First-principles data

Q: What does HSE06 give for H in an interstitial position in copper(I) dicyanamide (CuC₂N₃) (Cmcm)?
A: The (+1/0) CTL above the VBM is 1.28 eV, the (+1/0) CTL below the CBM is 2.12 eV, the (0/-1) CTL above the VBM is 1.80 eV and the (0/-1) CTL below the CBM is 1.60 eV.

Task: estimate the HSE06 result for interstitial H in Sr3GaN3 (P63/m).
Answer: (+1/0) CTL above the VBM 1.41 eV and (+1/0) CTL below the CBM 0.02 eV

Q: What does r2SCAN give for the complex formed by H in an interstitial position and a Si dopant on an As site in cubic boron arsenide (F-43m)?
A: The (0/-2) CTL above the VBM is 1.51 eV.

Q: What does DD-RSH-CAM give for a N vacancy in Zn₂TaN₃ (Cmc2₁) (8b site (0.16, 0.17, 0.38))?
A: The (+3/+2) CTL above the VBM is 0.27 eV, the (+3/+2) CTL below the CBM is 3.78 eV, the (+2/+1) CTL above the VBM is 0.96 eV, the (+2/+1) CTL below the CBM is 3.08 eV, the (+1/0) CTL above the VBM is 2.88 eV and the (+1/0) CTL below the CBM is 1.17 eV.

Task: estimate the HSE06 result for the S self-interstitial in Ta₂Ni₃S₈ (Pbam).
Answer: (+2/0) CTL above the VBM 0.39 eV and (+2/0) CTL below the CBM 0.70 eV

Q: What does DD-RSH-CAM give for the Nb self-interstitial in wolframite-type indium niobate?
A: The (+5/+4) CTL above the VBM is 3.30 eV, the (+5/+4) CTL below the CBM is 2.65 eV, the (+4/+3) CTL above the VBM is 3.62 eV, the (+4/+3) CTL below the CBM is 2.33 eV, the (+3/+2) CTL above the VBM is 3.66 eV and the (+3/+2) CTL below the CBM is 2.29 eV.

Q: What does DD-RSH-CAM give for a Br dopant on a S site in ZrP₂S₆ (P4₂/m) (8k site at (0.21, 0.31, 0.18)) (remark: further charges may be stable)?
A: The (+1/-1) CTL above the VBM is 2.08 eV and the (+1/-1) CTL below the CBM is 0.95 eV.

Task: estimate the PBE0 result for P on Si's site next to a vacancy of Si in ZrSiO4 (I41/amd) (remark: P_Si–v_Si can rearrange into a lower defect).
Answer: (0/-3) CTL above the VBM 2.99 eV